Q: What does PBEsol ΔSCF on HSE06 geometries give for an N atom (bonded to 1 Al at 1.90 Å and 3 Ga at 1.95 to 2.00 Å; 3.1 Å from the defect's centre; 1.6 Å into the Al0.25Ga0.75N from the interface at the N face (000-1) of GaN) at an N vacancy (charge 0; spin moment 1 μB; 1.6 Å into the Al0.25Ga0.75N from the interface at the N face (000-1) of GaN) in a stack of pseudomorphic Al$_{0.25}$Ga$_{0.75}$N/GaN(0001) (remark: atoms' shifts narrowly missed their lab check; one small model of the interface; the alloy is an ordered stand-in)?
A: The N 1s binding-energy shift excluding final-state screening, vs. the same atom with no defect is 0.15 eV and the final-state (screening) contribution to the N 1s binding energy shift relative to the same atom in the defect-free structure is -0.16 eV.

Q: What does PBEsol ΔSCF on HSE06 geometries give for an N atom (bonded to 1 Si at 1.77 Å and 3 Ga at 1.98 to 2.04 Å; bonded to the added Si; 1.4 Å into the GaN from the interface at the Ga face (0001) of GaN) at a Ga dangling bond (backed by three N) with Si in place of the Ga (charge +1; spin moment 1 μB; 0.8 Å into the GaN from the interface at the Ga face (0001) of GaN) in a stack of SiO$_{2}$/GaN stack with interfaces on the polar GaN faces (remark: atoms' shifts narrowly missed their lab check; one small model of the interface)?
A: The N 1s binding-energy shift excluding final-state screening, vs. the same atom with no defect is 0.97 eV and the final-state (screening) contribution to the N 1s binding energy shift relative to the same atom in the defect-free structure is -0.01 eV.

Task: estimate the PBEsol ΔSCF on HSE06 geometries result for an N atom (bonded to 1 Al at 1.87 Å and 3 Ga at 1.92 to 1.95 Å; 3.1 Å from the defect's centre; 3.9 Å into the Al0.25Ga0.75N from the interface at the metal face (0001) of Al0.25Ga0.75N) at a Ga dangling bond (backed by three N) with Si in place of the Ga (charge +1; spin moment 1 μB; 0.8 Å into the Al0.25Ga0.75N from the interface at the metal face (0001) of Al0.25Ga0.75N) in a stack of SiO2 on the polar faces of Al0.25Ga0.75N (remark: atoms' shifts narrowly missed their lab check; one small model of the interface).
Answer: initial-state contribution to the N 1s core-level shift relative to the mean line position inside defect-free Al$_{0.25}$Ga$_{0.75}$N 0.34 eV and N 1s final-state shift vs. the average peak position in the interior of the pristine Al$_{0.25}$Ga$_{0.75}$N 0.08 eV

Q: What does PBEsol ΔSCF on HSE06 geometries give for an N atom (bonded to 3 Si at 1.70 to 1.78 Å; 1.8 Å from the defect's centre; 3.7 Å into the amorphous Si3N4 from the interface at the N face (000-1) of GaN) at a Si dangling bond (backed by three N) (charge 0; spin moment 1 μB; 5.1 Å into the amorphous Si3N4 from the interface at the N face (000-1) of GaN) in a stack of Si$_{3}$N$_{4}$/GaN stack with interfaces on the polar GaN faces (remark: atoms' shifts narrowly missed their lab check; one small model of the interface; includes this model's interface dipole)?
A: The initial-state contribution to the N 1s core-level shift relative to the mean line position inside defect-free GaN is -0.78 eV and the N 1s final-state shift vs. the average peak position in the interior of the pristine GaN is 0.70 eV.

Q: What does r2SCAN ΔSCF on r2SCAN+rVV10 geometries give for an N atom (bonded to 2 C and Hf, and to Ti of the surface; one of 3 alike) of intact adsorbed Hf(NEtMe)4 on bare TiN (100) substrate (areal coverage of 0.56 per square nanometer) (remark: not checked against measurements)?
A: The initial-state part of the N 1s shift (relative to N bonded to 2 C and Hf in gaseous Hf(NEtMe)4, after adding the adsorbate-free surface's work function) is 0.95 eV.

Q: What does r2SCAN ΔSCF on r2SCAN+rVV10 geometries give for a surface N atom (bonded to 2 Si, and to W of the adsorbate; level with the adsorbate-free surface's top heavy atom; one of 2 alike) beside reacted WF6 (split into F4W (on N) and 2 × F (on Si)) on adsorbate-free β-Si$_{3}$N$_{4}$(10-10) (areal coverage of 0.76 per square nanometer) (remark: its lab check passed, but had no case like this; other products may be lower)?
A: The N 1s XPS shift due to initial-state effects, measured from the substrate's own peak is -0.22 eV.